Formula & Space group & Functional & Remark & ΔH$_{mix}$ relative to Zr$_{3}$GeO$_{8}$ (I-42m) and Sn$_{3}$GeO$_{8}$ (I-42m) [meV/atom] \\
\hline
GeO$_{8}$SnZr$_{2}$ & I-42m & DFT (LDA) & doubtful: the cell and its end members may not have kept one structure & 33.74 \\